r2SCAN predicts that Ca₆Pd₂O in P2₁/c, no. 14 has a distance between the nearest calcium and oxygen atoms of 2.39 angstrom and a distance between the nearest calcium and palladium atoms of 2.88 angstrom.
r2SCAN gives Sc₂Nb₃Si₄ in Pnma, no. 62 a partial DOS of Sc 3d states at E_F per eV and Sc atom of 0.32, a partial DOS of Nb 4d states at E_F per eV and Nb atom of 0.58 and a partial DOS of Si 3p states at E_F per eV and Si atom of 0.091.
r2SCAN gives Ca₃Pd₂Al₂ in Pbcm, no. 57 an electric field gradient (EFG) V_zz at palladium nuclei of 10.1 ×10²¹ V/m², an EFG asymmetry parameter η at the Pd site of 0.91, a size of the Pd NMR quadrupolar coupling C_Q of 161 MHz and a position of the highest-frequency peak in the palladium NQR spectrum of 43.2 MHz.
r2SCAN predicts that YMg₅Ir in Cmcm, no. 63 has a modulus of rigidity (G) of 30.3 GPa, an E-modulus of 77.2 GPa, a Poisson's ratio σ of 0.27, a density of 4.39 g/cm^3, a B of 56.4 GPa and an elastic anisotropy index Aᵁ of 1.1.
r2SCAN+rVV10 gives (NO₂)SbF₆ in Cmmm, no. 65 an occupation n_2p per O atom of 3.9, a centre of gravity of the occupied O 2p states with respect to the top of the valence band of -6.26 eV, an occupation n_2p per F atom of 5.6 and a centre of gravity of the occupied F 2p states with respect to the top of the valence band of -1.29 eV.
r2SCAN gives Nb6AuAl in Pm-3 an elastic stiffness C11 of 301 GPa, an elastic stiffness C12 of 115 GPa and an elastic stiffness C44 of 48.4 GPa.
r2SCAN+rVV10 gives Rb₃CePu₂S₆ in C2/m, no. 12 an occupation n_4p per Rb atom of 6.0, a centre of gravity of the occupied Rb 4p states with respect to the top of the valence band of -11.91 eV, an occupation n_5d per Ce atom of 1.7, an occupation n_4f per Ce atom of 1.2, a centre of gravity of the occupied Ce 4f states with respect to the top of the valence band of -0.27 eV and an occupation n_6d per Pu atom of 2.0.
r2SCAN gives Y₃Mg₂Ru in Cmmm, no. 65 an interband ε_2 at 3 eV of 9.8 and an interband ε_2 at 5 eV of 6.6.
r2SCAN predicts that RhIr₂Zn₈ in Immm, no. 71 has a computed E_g of 0.00 eV.
r2SCAN gives Sr₄YTi₃O₁₂ in Im-3m, no. 229 an average QTAIM charge of Sr of 1.64 e, an average QTAIM charge of Y of 2.16 e, an average QTAIM charge of Ti of 2.35 e and an average QTAIM charge of O of -1.31 e.
r2SCAN shifted to the HSE06 gap predicts that freieslebenite AgPbSbS₃ has an index of refraction at 589 nm along a principal axis tilted 18° from a of 3.82, a real part of the refractive index for E ∥ b at 589 nm of 4.09 and a refractive index n for 589 nm light polarised at 21° to the c axis of 4.19.
r2SCAN gives Nb9O21(PO4) in I-4 an energy offset between the first and second valence bands of 0.00 eV.